We ran r2SCAN + SOC on hole carriers in Bi3O3(AsO4) [R3m, no. 160] and found that its Seebeck coefficient at 900 K (doping 1e+18 per cm³) is 815 μV/K, its Seebeck coefficient at 900 K (doping 1e+19 per cm³) is 616 μV/K, its Seebeck coefficient at 900 K (doping 1e+20 per cm³) is 418 μV/K and its Seebeck coefficient at 900 K (doping 1e+21 per cm³) is 218 μV/K.
When Cu2MgSiTe3S [Cm] is calculated with r2SCAN+rVV10, the isochoric specific heat at 298 K is 0.311 J/(g K).
We ran r2SCAN+rVV10 and r2SCAN on WMoS4 [Amm2, no. 38] and found that its strongest Raman line is 422 cm-1, its strongest Raman line percent of area is 39, its strongest Raman line efficiency is 1400 ×10⁻⁹ per cm per sr, its total Raman efficiency is 3700 ×10⁻⁹ per cm per sr and its mean electronic permittivity is 10.95.
When Au3TaTe4 [P-43m, no. 215] is calculated with r2SCAN+rVV10, the vibrational free energy (50 K) is 18 meV/atom, the vibrational free energy (100 K) is 9 meV/atom, the vibrational free energy (200 K) is -22 meV/atom, the vibrational free energy (298 K) is -66 meV/atom, the vibrational free energy (600 K) is -242 meV/atom and the vibrational free energy (1000 K) is -536 meV/atom.